Calculated properties

According to MS2, PtCuBe2 (space group Fm-3m, #225) has a total magnetic moment per atom of 0.00 Bohr magnetons per atom.
According to r2SCAN, Sc2TiO5 (space group Pnma, #62) has a total magnetic moment per atom of 0.00 Bohr magnetons per atom.
At the r2SCAN level, NdFe4B (space group P6/mmm, #191) (remark: 4f moments left out) shows a total magnetic moment per atom of 1.42 Bohr magnetons per atom.
At the r2SCAN level, Ti2FeCo3GaGe (space group P3m1, #156) shows a total magnetic moment per atom of 0.00 Bohr magnetons per atom.
At the HSE06 level, CaZnO2 (space group R-3m, #166) shows a total magnetic moment per atom of 0.00 Bohr magnetons per atom.
According to r²SCAN+U, SrMgO2 (space group P4/mmm, #123) has a total magnetic moment per atom of 0.00 Bohr magnetons per atom.
At the r2SCAN level, KMnS2 (space group C2/m) shows a total magnetic moment per atom of 0.00 Bohr magnetons per atom.
According to r²SCAN+rVV10, Li2Ca(CO3)2·2H2O (space group P21/c) has a total magnetic moment per atom of 0.00 Bohr magnetons per atom.
At the r²SCAN+U level, Tl4Ca8MnTa10NbO39 (space group P1, #1) (remark: the magnetic order is undecided) shows a total magnetic moment per atom of 0.06 Bohr magnetons per atom.
According to r²SCAN+U, BaMoO4 (space group Pnma, #62) has a total magnetic moment per atom of 0.00 Bohr magnetons per atom.
At the HSE06 level, FeAl2VO6 (space group R3, #146) (remark: the magnetic order is undecided) shows a total magnetic moment per atom of 0.00 Bohr magnetons per atom.
According to r2SCAN, ZrTe (space group P4/nmm, #129) has a total magnetic moment per atom of 0.00 Bohr magnetons per atom.